{"compound": "an isolated pair of neutral He and Pb atoms", "system": "lowest electronic state found, relative to the separate atoms", "method": "scalar-relativistic CCSD(T)", "remark": "not checked against measurements; lacks spin-orbit coupling, which matters here", "interaction energy at a separation of 0.6 Å [eV]": 169.3, "interaction energy at a separation of 0.7 Å [eV]": 104.4, "interaction energy at a separation of 0.8 Å [eV]": 66.60, "interaction energy at a separation of 0.9 Å [eV]": 43.06, "interaction energy at a separation of 1 Å [eV]": 28.05, "interaction energy at a separation of 1.1 Å [eV]": 18.40}
{"compound": "an adlayer of dmap on Si-terminated NiSi2(111)", "system": "1.54 nm² cell, dmap: 1-dimethylamino-2-propoxide", "method": "r2SCAN+rVV10//rev-vdW-DF2", "remark": "not checked against measurements", "average formation energy ΔE_form per adsorbed species at 4.6 adsorbates/nm², with gaseous CH4, H2O, NH3 and H2 as references [eV]": 4.00}
{"compound": "Ru(0001) with one hcp-bound O atom per four top-layer Ru atoms (2×2 periodicity)", "system": "C atom (bonded to 3 H and C) of intact adsorbed Si(nPr)Cl3, coverage = 0.99/nm2", "method": "r2SCAN on r2SCAN+rVV10 geometries", "remark": "at best metastable, as a reacted form is lower", "ground-state QTAIM charge of C [e]": -0.04, "Bader charge of C with the core hole (hole charge included) [e]": -1.11, "ΔN_Bader of the adsorbate (core-hole state minus ground state, overestimates charge transfer)": 0.34}
{"compound": "hydroxylated α-Al2O3(0001), with 15.3 bridging OH per nm²", "system": "C atom (in C10H24MoN3; bonded to N and 3 C; one of 2 alike) of the adsorbed product of the step O-H* + Mo(NtBu)2(NMe2)2 → O-Mo(NtBu)2(NMe2)* + HNMe2, coverage 0.73 per nm²", "method": "PBEsol ΔSCF on r2SCAN+rVV10 geometries", "remark": "not checked against measurements; the product may have lower forms", "core-level C 1s binding-energy shift (relative to C bonded to N and 3 C in gaseous Mo(NtBu)2(NMe2)2) [eV]": -0.52}
{"compound": "amorphous indium zinc oxide (In:Zn = 2:1 in atomic ratio) with interstitial hydrogen", "system": "168-atom supercell, sample 8", "method": "r2SCAN + transition-state theory", "remark": "a learned potential made the glass; the activation energy is too high, to judge by measurements; corrected for the glass's own relaxation", "Ea(D) of the defect (q = +1, 100–400 °C) [eV]": 1.24, "lg(D0 / cm² s⁻¹), charge state +1, Arrhenius fit over 100–400 °C": -1.0}
{"compound": "(0001) surface of β-Si3N4 with NH2 and NH coverages of 6.0 and 6.0 nm⁻²", "system": "F atom (bonded to Si; one of 2 alike) of intact adsorbed SiF2, coverage = 0.67/nm2", "method": "HSE06 ΔSCF on r2SCAN+rVV10 geometries", "remark": "its lab check passed, but had no case like this; at best metastable, as a reacted form is lower", "F 1s XPS binding energy referred to the vacuum level of the surface before adsorption and calibrated to a single measured peak [eV]": 689.18}
{"compound": "chlorinated m-HfO2(-111) with 9.2 Cl/nm²", "system": "ligand transfer Cl* + BBr3 → Br* + BClBr2, which hands Br to a top Hf atom (originally bonded to 4 O and 3 Cl), surface unit cell of 1.31 nm²", "method": "transition-state theory on ωB97M-V//r2SCAN+rVV10", "remark": "r2SCAN+rVV10 missed its lab check on barriers; a lower path may exist; includes the strain of a crowded layer", "base-10 logarithm of the forward rate per unoccupied site in s⁻¹, from the gas at 1 Torr, 150 °C": -14.6, "base-10 logarithm of the forward rate per unoccupied site in s⁻¹, from the gas at 1 Torr, 250 °C": -11.7, "base-10 logarithm of the forward rate per unoccupied site in s⁻¹, from the gas at 1 Torr, 350 °C": -9.7, "log10 of the rate coefficient in s⁻¹ for crossing the activation barrier from the adsorbed state, 150 °C": -7.8, "log10 of the rate coefficient in s⁻¹ for crossing the activation barrier from the adsorbed state, 250 °C": -4.0, "log10 of the rate coefficient in s⁻¹ for crossing the activation barrier from the adsorbed state, 350 °C": -1.4}
{"compound": "amorphous In-Ga-Zn-O (In:Ga:Zn = 1:4:1)", "system": "H atom (neighbours Ga at 1.83 Å (which has 4 O); nearest O at 2.64 and 2.74 Å; H at 0.908 Å) at an O vacancy holding two H (charge +1; as H2; the missing O was bonded to 1 In and 2 Ga; nearest metals Ga at 2.1 Å, In at 2.5 Å, Ga at 2.6 Å, Ga at 2.9 Å and Ga at 3.4 Å)", "method": "HSE06 on r2SCAN geometries", "remark": "a learned potential made the glass; this form is never the stable one in HSE06", "local s spin magnetization inside the PAW sphere [electrons]": 0.032}
{"compound": "InGaZnO4 (R3m) with Nb on 11.1% of the Ga sites (1.4×10²¹ cm⁻³)", "system": "crystal with Ga and Zn in separate layers, periodic array of neutral dopants, at the undoped r2SCAN lattice, site symmetry m, no spin-orbit coupling", "method": "r2SCAN", "remark": "not checked against measurements; another form is close in energy, and other methods may prefer it", "εF − εc [eV]": 1.268}
{"compound": "ZrPtAl", "space_group": "P-62c, #190", "system": "cell and coordinates from the r²SCAN meta-GGA", "method": "HSE06 + Boltzmann transport with a constant mean free path", "remark": "not checked against measurements", "three-axis-averaged transverse orbital Δρ/ρ(0) at Bℓ = 100 T nm (ℓ the mean free path) [%]": 2.0, "three-axis-averaged transverse orbital Δρ/ρ(0) at Bℓ = 1000 T nm (ℓ the mean free path) [%]": 66, "three-axis-averaged longitudinal orbital magnetoresistance at Bλ = 100 T·nm [%]": 0.79, "three-axis-averaged longitudinal orbital magnetoresistance at Bλ = 1000 T·nm [%]": 15}
{"compound": "MgCu2-type Al2Lu", "method": "RPBE", "remark": "not checked against measurements", "(ħω_p)² [eV²]": 18.0}
{"compound": "pair of neutral Ga and Pb atoms in vacuum", "system": "lowest state found, E(AB) − E(A) − E(B)", "method": "scalar-relativistic MP2", "remark": "not checked against measurements; lacks spin-orbit coupling, which matters here", "interaction energy at a separation of 1.1 Å [eV]": 133.4, "interaction energy at a separation of 1.2 Å [eV]": 83.94, "interaction energy at a separation of 1.3 Å [eV]": 53.28, "interaction energy at a separation of 1.4 Å [eV]": 33.95, "interaction energy at a separation of 1.5 Å [eV]": 21.56, "interaction energy at a separation of 1.6 Å [eV]": 13.53}
{"compound": "surface decomposition of AlI2* to AlI* + I* on the Al termination of Al3Ta(110)", "method": "optB88-vdW//rev-vdW-DF2", "remark": "this method puts whole depositions too far uphill; the surface itself rearranges", "ΔrE for separately adsorbed species [eV]": 0.34}
{"compound": "wurtzite GaN co-doped with Zn (8.33% of cation sites) and Ge (8.33% of cation sites)", "system": "relaxed lattice parameters and positions (zero stress), one Ga40Zn4Ge4N48 SQS, no configurational averaging", "method": "r2SCAN+rVV10", "remark": "this method missed its lab check", "high-frequency relative permittivity ε∞ perpendicular to c": 5.51, "high-frequency relative permittivity ε∞ along c": 5.70}
{"compound": "clean (110) facet of Mo", "system": "reaction C2F3O* → CF3* + CO* at a full inhibitor layer of CF3COOH (bound by CF3COOH → C2OF3* + O* + ½ H2; 3.9 per nm²), 1.54 nm² surface unit cell", "method": "transition-state theory on r2SCAN+rVV10", "remark": "this method missed its lab check on layers' densities and losses; faster ways of decomposing weren't searched; the product can fall back, so it assumes a further step that takes 1 s; the products may lie far above their lowest places", "log10 of net reaction events per site per second at 150 °C, disregarding competing reactions": -16.4, "log10 of net reaction events per site per second at 250 °C, disregarding competing reactions": -13.2, "log10 of net reaction events per site per second at 350 °C, disregarding competing reactions": -11.1, "log10 of net reaction events per site per second at 450 °C, disregarding competing reactions": -9.6}
{"compound": "amorphous In-Ga-Zn-O (In:Ga:Zn = 2:1:3)", "system": "Zn atom (bonded to 4 O; 3.94 Å from the defect) at an O vacancy holding two H (charge 0; as two H on metals; the missing O was bonded to 1 In, 1 Ga and 2 Zn; nearest metals Ga at 1.9 Å, Zn at 2.1 Å, Zn at 2.1 Å, In at 2.4 Å and Zn at 3.3 Å)", "method": "LAK on r2SCAN geometries", "remark": "such values missed their lab check; a learned potential made the glass", "⁶⁷Zn NMR quadrupolar coupling parameter C_Q [MHz]": 29.3}
{"compound": "OH-terminated amorphous Ta2O5 (4.7 OH nm⁻²)", "system": "MoCl5 adsorbed on a full inhibitor layer of bis(dimethylamino)dimethylsilane (bound by SiMe2(NMe2)2 + H* → SiC4H12N* + C2H7N; 3.1 per nm²), 1.27 nm² surface unit cell", "method": "transition-state theory on r2SCAN+rVV10", "remark": "not checked against measurements; one patch of a glass that a learned potential made; the adsorbed precursor is ionized, so this holds only at about one per cell; the slab has a lower form; with estimated vibrations", "log10 of the pre-exponential for desorption of the adsorbed molecule without reaction, in s⁻¹, at 400 °C": 16.5}
{"compound": "amorphous In-Ga-Zn oxide (In:Ga:Zn = 3:1:2)", "system": "O atom (bonded to 2 In and 2 Zn; to 2 In and 1 Zn without the defect; 3.58 Å from the defect) at interstitial H (charge -1; as a hydroxyl; nearest metals In at 2.4 Å, In at 2.5 Å, Ga at 2.6 Å, Zn at 2.7 Å and Zn at 2.8 Å)", "method": "r2SCAN", "remark": "not checked against measurements; a learned potential made the glass; metals trap two of the electrons, and in HSE06 such forms are almost never as stable as charge +1; without the cell's charged background, about 0.2 eV higher per unit of positive charge; with the core hole its sign may differ", "O 1s XPS binding energy shift (initial-state approximation) referenced to the mean of all O sites in the defect-free film [eV]": -0.21, "O 1s binding energy shift in the initial-state approximation, relative to the same atom without the defect [eV]": 0.23}
{"compound": "perovskite SrTiO3 with 2 Y for Sr and 1 Sr vacancy in 8 formula units", "system": "lowest arrangement found, stress-free, space group Pmm2", "method": "r2SCAN+rVV10", "remark": "not checked against measurements", "effective number of neighbours coordinating yttrium": 8, "maximum atomic displacement of Y relative to its ideal position [Å]": 0.76, "average bond length dav of Ti [Å]": 1.925, "minimum bond length around Ti [Å]": 1.821, "effective number of neighbours coordinating titanium": 5.2, "maximum atomic displacement of Ti relative to its ideal position [Å]": 0.23}
{"compound": "diamond cubic Si", "space_group": "Fd-3m", "system": "N on Si's site next to interstitial F, in its lowest form at each charge", "method": "DD-r2SCAN", "relaxation volume ΔV_rel of the 0 charge state [Å3]": -9.6, "lowest (most negative or least positive) strain derivative of the formation energy among defect orientations, (001) biaxial tension, q = 0 [meV/%]": 62, "largest (most positive or least negative) strain derivative of the formation energy among defect orientations, (001) biaxial tension, q = 0 [meV/%]": 102, "minimum ∂E_form/∂ε over orientations, uniaxial tension along [110] with lateral relaxation, charge state 0 [meV/%]": -87, "strain sensitivity of the defect formation energy under [110] uniaxial tensile stress, signed maximum over orientations (q = 0) [meV/%]": 145}
{"compound": "ZrAl3 (zirconium trialuminide)", "space_group": "I4/mmm, #139", "system": "(101) surface, outer planes as cut: Al/Al/Al/Al at depths of 0.0/0.5/1.0/1.5 Å, number 2 by rising energy of 2 such terminations, which differ deeper down, axes: 4.0 × 4.0 × 17.3 Å", "method": "r2SCAN+rVV10//rev-vdW-DF2", "remark": "not checked against measurements", "surface energy γ (at mid-range chemical potentials) [J/m^2]": 1.9}
{"compound": "polar orthorhombic (Pca21) HfO2 with Ti on 6.25% of the cation sites", "system": "clamped to the polar phase's (111) plane at -3% biaxial strain, in its own lowest orientation, one quasi-random Hf30Ti2O64 cell", "method": "HSE06 on r2SCAN+rVV10 geometries", "remark": "not checked against measurements", "calculated bandgap energy (counting any defect levels) [eV]": 4.8}
{"compound": "the aqueous equilibrium HCN ⇌ CN⁻ + H⁺", "system": "ligand, in any protonation state: cyanide", "method": "ωB97M-V/SMD//B3LYP-D4 with 12 explicit outer waters plus a DLPNO-CCSD(T) correction found without them", "remark": "the method's mean absolute error on like measurements is 1.0 log units", "acid dissociation constant (pKa) at 25 °C": 7.8}
{"compound": "interstitially incorporated Li in amorphous CaMgSi2O6", "system": "charge q = +1, EF − E_VBM = Eg/2, mean of the per-cell minimum-energy sites", "method": "r2SCAN", "remark": "not checked against measurements; a learned potential made the glass", "incorporation energy with respect to bulk Li [eV]": -2.08, "solution energy relative to a free Li atom [eV]": -3.65}